First-principles data

We ran r2SCAN+U on Rb2PuF6 in P-3m1 and found that its E_f is -3.52 eV atom⁻¹.

We ran DFT-r2SCAN on LaBiCu2O2Se2 in P4mm and found that its E_f is -1.47 eV atom⁻¹.

We ran r2SCAN+rVV10 on Y2InP in R-3m and found that its E_f is -1.18 eV atom⁻¹.

When PbMnVCl6 in P-31c is calculated with r2SCAN+U+rVV10, the E_f is -1.52 eV atom⁻¹.

We ran DFT-r2SCAN on Mg5InSn4 in P4/mmm and found that its E_f is -0.05 eV atom⁻¹.

When Co4NiPt5 in P4/mmm is calculated with DFT-r2SCAN, the E_f is -0.13 eV atom⁻¹.

We ran DFT-r2SCAN on IrAl2 in Pnma and found that its E_f is -0.84 eV atom⁻¹.

We ran r2SCAN+rVV10 on BaAg2GeSe3S in Cm and found that its E_f is -0.86 eV atom⁻¹.

When TiPdGe in P63mc is calculated with DFT-r2SCAN, the E_f is -0.66 eV atom⁻¹.

When HgIn2TeS3 in P1 is calculated with r2SCAN+rVV10, the E_f is -0.53 eV atom⁻¹.

When C19H17NO2 in P-1 is calculated with r2SCAN+rVV10, the E_f is -0.09 eV atom⁻¹.

We ran DFT-r2SCAN on Nb3Cr in R-3m and found that its E_f is 0.13 eV atom⁻¹.

When YRhZn2 in Cmcm is calculated with DFT-r2SCAN, the E_f is -0.59 eV atom⁻¹.

We ran DFT-r2SCAN on La4HfN5 in I4 and found that its E_f is -1.60 eV atom⁻¹.

When VCr2Ge in P42/mmc is calculated with DFT-r2SCAN, the E_f is -0.13 eV atom⁻¹.

We ran r2SCAN+U on Tl2CdFeF6 in Immm and found that its E_f is -2.29 eV atom⁻¹.